I2LaLi (space group No. 187) by r²SCAN+rVV10 → net transport spin polarization along the majority-spin direction 0.0 %
GaNb4Ni (space group No. 124) by r2SCAN → net transport spin polarization along the majority-spin direction 0.0 %, ωp,min over all directions 2.18 eV, largest principal plasma frequency 2.89 eV, resistivity × mean free path (ρλ) 20.5 10⁻¹⁶ Ω m², ρ0λ along the optimal transport axis 15.8 10⁻¹⁶ Ω m², (ρλ)_max (worst axis) 24.1 10⁻¹⁶ Ω m²
La2MgSi2 (space group P4/mbm) by r²SCAN+rVV10 → net transport spin polarization along the majority-spin direction 0.0 %, rms electron velocity at the Fermi level 3.81 10⁵ m/s, ωp,min over all directions 2.31 eV, resistivity × mean free path (ρλ) 35.3 10⁻¹⁶ Ω m², ρ0λ along the optimal transport axis 32.3 10⁻¹⁶ Ω m², (ρλ)_max (worst axis) 37.1 10⁻¹⁶ Ω m²
BiK2Pd (space group No. 63) by r²SCAN+rVV10 → net transport spin polarization along the majority-spin direction -17 %, rms electron velocity at the Fermi level 2.67 10⁵ m/s, ωp,min over all directions 0.65 eV, resistivity × mean free path (ρλ) 37.8 10⁻¹⁶ Ω m², ρ0λ along the optimal transport axis 24.6 10⁻¹⁶ Ω m², (ρλ)_max (worst axis) 260.1 10⁻¹⁶ Ω m²
CIrY (space group No. 131) by r²SCAN+rVV10 → net transport spin polarization along the majority-spin direction 0.0 %, rms electron velocity at the Fermi level 6.09 10⁵ m/s, ωp,min over all directions 3.04 eV, resistivity × mean free path (ρλ) 13.8 10⁻¹⁶ Ω m², ρ0λ along the optimal transport axis 11.6 10⁻¹⁶ Ω m², (ρλ)_max (worst axis) 22.3 10⁻¹⁶ Ω m²
C2Lu4PbSb (space group No. 51) by r²SCAN+rVV10 → net transport spin polarization along the majority-spin direction 0.0 %, rms electron velocity at the Fermi level 5.75 10⁵ m/s, ωp,min over all directions 1.38 eV, resistivity × mean free path (ρλ) 22.7 10⁻¹⁶ Ω m², ρ0λ along the optimal transport axis 14.2 10⁻¹⁶ Ω m², (ρλ)_max (worst axis) 105.7 10⁻¹⁶ Ω m²
TiTa2Te6 (space group P-31m) by r²SCAN+rVV10 → net transport spin polarization along the majority-spin direction 0.0 %, rms electron velocity at the Fermi level 4.74 10⁵ m/s, ωp,min over all directions 2.11 eV, resistivity × mean free path (ρλ) 17.8 10⁻¹⁶ Ω m², ρ0λ along the optimal transport axis 13.8 10⁻¹⁶ Ω m², (ρλ)_max (worst axis) 43.4 10⁻¹⁶ Ω m²
Tl5Y3 (space group No. 63) by r²SCAN+rVV10 → net transport spin polarization along the majority-spin direction 0.0 %, rms electron velocity at the Fermi level 4.67 10⁵ m/s, ωp,min over all directions 3.01 eV, resistivity × mean free path (ρλ) 24.5 10⁻¹⁶ Ω m², ρ0λ along the optimal transport axis 23.1 10⁻¹⁶ Ω m², (ρλ)_max (worst axis) 25.5 10⁻¹⁶ Ω m²